Simulation summary

cesium silver indium bromide (Cs2AgInBr6) [#123] was studied in optB88-vdW, where its near-Fermi-level density of states (DOS, window half-width ≈ 0.2 eV) equals 0.123 states/eV per atom. ordered NbAs0.5P0.5 [#44] (+1.6% biaxial strain in the (001) plane) was studied in WC (remark: doubtful), where its near-Fermi-level density of states (DOS, window half-width ≈ 0.2 eV) equals 0.170 states/eV per atom and its mean Fermi velocity ⟨vF⟩ equals 3.218 10⁵ m/s. Within r2SCAN meta-GGA, B2 GaRu is found to have a near-Fermi-level density of states (DOS, window half-width ≈ 0.2 eV) of 0.860 states/eV per atom and a mean Fermi velocity ⟨vF⟩ of 4.965 10⁵ m/s. Within DFT-LDA, AlBNSb [#25] (at 4.5 GPa) (remark: doubtful: the cells may differ in a second way, such as a distortion that only some of them made, so their differences needn't come from the stated change) is found to have a near-Fermi-level density of states (DOS, window half-width ≈ 0.2 eV) of 0.270 states/eV per atom.